Q: What does r²SCAN give for monoclinic Ge1 O5 Sn1 Sr1 (space group C2/c, #15) (remark: elastically unstable)?
A: The elastic constant C11 is 178 GPa, the elastic constant C12 is 70.4 GPa, the elastic constant C13 is 59.7 GPa, the elastic constant C22 is 269 GPa, the elastic constant C23 is 85.6 GPa and the elastic constant C33 is 203 GPa.

Task: estimate the r²SCAN result for rhombohedral Ag2 Cu1 Mg4 (space group R-3m, #166).
Answer: elastic constant C11 103 GPa, elastic constant C12 46.2 GPa, elastic constant C13 34.3 GPa, elastic constant C33 92.6 GPa, elastic constant C44 25.0 GPa and elastic constant C14 -5.3 GPa

Q: What does r²SCAN give for tetragonal Mg1 Ni2 Ta1 (space group P4/mmm, #123)?
A: The elastic constant C11 is 153 GPa, the elastic constant C12 is 106 GPa, the elastic constant C13 is 113 GPa, the elastic constant C33 is 184 GPa, the elastic constant C44 is 94.4 GPa and the elastic constant C66 is 50.8 GPa.

Task: estimate the r2SCAN+U result for tetragonal F6 Mg2 Ni1 (space group P42/mnm, #136).
Answer: elastic constant C11 144 GPa, elastic constant C12 102 GPa, elastic constant C13 75.2 GPa, elastic constant C33 210 GPa, elastic constant C44 52.4 GPa and elastic constant C66 102 GPa

Task: estimate the r2SCAN+U result for monoclinic Cr1 O7 P2 Sr1 (space group P21/c, #14).
Answer: elastic constant C11 111 GPa, elastic constant C12 47.7 GPa, elastic constant C13 47.6 GPa, elastic constant C22 158 GPa, elastic constant C23 30.3 GPa and elastic constant C33 111 GPa

Task: estimate the r²SCAN result for orthorhombic H6 K2 Zr1 (space group Ama2, #40).
Answer: elastic constant C44 22.9 GPa, elastic constant C55 12.6 GPa and elastic constant C66 21.4 GPa

Q: What does r²SCAN give for monoclinic Cu3 Ni1 (space group C2/m, #12)?
A: The elastic constant C44 is 93.0 GPa, the elastic constant C55 is 73.5 GPa, the elastic constant C66 is 47.6 GPa, the elastic constant C15 is 13.9 GPa, the elastic constant C25 is 27.0 GPa and the elastic constant C35 is -40.3 GPa.

Q: What does r2SCAN+rVV10 give for monoclinic B2 H11 Li1 N2 (space group P21/c, #14)?
A: The elastic constant C11 is 33.4 GPa, the elastic constant C12 is 9.1 GPa, the elastic constant C13 is 10.9 GPa, the elastic constant C22 is 25.8 GPa, the elastic constant C23 is 3.5 GPa and the elastic constant C33 is 36.8 GPa.

Q: What does r²SCAN give for tetragonal C1 Hf2 In1 Ti1 (space group P4/mmm, #123)?
A: The elastic constant C11 is 295 GPa, the elastic constant C12 is 66.4 GPa, the elastic constant C13 is 87.6 GPa, the elastic constant C33 is 274 GPa, the elastic constant C44 is 80.6 GPa and the elastic constant C66 is 65.9 GPa.

Q: What does r²SCAN give for monoclinic Nb7 Ta2 (space group C2/m, #12)?
A: The elastic constant C44 is 44.3 GPa, the elastic constant C55 is 49.8 GPa, the elastic constant C66 is 41.1 GPa, the elastic constant C15 is -9.2 GPa, the elastic constant C25 is 15.7 GPa and the elastic constant C35 is -5.3 GPa.

Q: What does r²SCAN give for monoclinic As1 Ca1 Zn1 (space group C2/m, #12)?
A: The elastic constant C11 is 135 GPa, the elastic constant C12 is 23.3 GPa, the elastic constant C13 is 35.9 GPa, the elastic constant C22 is 97.8 GPa, the elastic constant C23 is 43.3 GPa and the elastic constant C33 is 73.5 GPa.

Q: What does r²SCAN give for tetragonal Ca1 Fe4 Sn6 (space group I-42m, #121)?
A: The elastic constant C11 is 124 GPa, the elastic constant C12 is 21.4 GPa, the elastic constant C13 is 42.5 GPa, the elastic constant C33 is 120 GPa, the elastic constant C44 is 41.8 GPa and the elastic constant C66 is 22.2 GPa.

Task: estimate the r2SCAN+rVV10 result for monoclinic Sb2 Se1 Sn1 Y4 (space group P2/m, #10).
Answer: elastic constant C44 55.8 GPa, elastic constant C55 55.9 GPa, elastic constant C66 40.3 GPa, elastic constant C15 -20.2 GPa, elastic constant C25 20.2 GPa and elastic constant C35 -2.1 GPa

Q: What does r2SCAN+rVV10 give for BaGeAs2 (space group I-42d)?
A: The elastic constant C11 is 98.8 GPa, the elastic constant C12 is 47.5 GPa, the elastic constant C13 is 27.4 GPa, the elastic constant C33 is 49.2 GPa, the elastic constant C44 is 18.3 GPa and the elastic constant C66 is 26.2 GPa.

Task: estimate the r²SCAN result for monoclinic Ca3 Sr7 (space group C2/m, #12).
Answer: elastic constant C11 21.3 GPa, elastic constant C12 12.3 GPa, elastic constant C13 9.0 GPa, elastic constant C22 17.2 GPa, elastic constant C23 11.9 GPa and elastic constant C33 21.1 GPa

Q: What does r2SCAN+rVV10 give for monoclinic C6H6N2S (space group P21/c, #14)?
A: The elastic constant C44 is 8.7 GPa, the elastic constant C55 is 3.3 GPa, the elastic constant C66 is 4.2 GPa, the elastic constant C15 is 2.6 GPa, the elastic constant C25 is -0.4 GPa and the elastic constant C35 is -0.3 GPa.